First-principles data

Compound, Symmetry, System, Functional, Result
CoNi4Si10, Immm, -2% biaxial strain in the (100) plane, GGA-PBEsol, unit cell dimension a 3.868 Å; length of lattice vector b 5.233 Å; lattice constant c 18.61 Å; crystallographic density Dx 5.064 g cm⁻³; mean nearest-neighbour distance 2.278 Å; shortest center-to-vertex distance in the Ni coordination polyhedron 2.277 Å
GeSi2, I-4m2, +1% uniaxial strain along [001], GGA-PBE, unit cell dimension a 3.919 Å; lattice constant c 16.80 Å; crystallographic density Dx 3.315 g cm⁻³; mean nearest-neighbour distance 2.401 Å; shortest center-to-vertex distance in the Si coordination polyhedron 2.384 Å; longest Si–X distance (X = first-shell neighbor) 2.423 Å